## Cd$_2$MgSe$_2$Te [P3m1, trigonal]
HSEsol results
calculated band gap: 1.49 eV

## Fe2As2N3Br3 [P1], on the lattice of Fe2P2N3Br3
rVV10 results
mean distance to the nearest neighbour: 2.089 Å
mean distance from the As site to its 3 nearest neighbours: 2.180 Å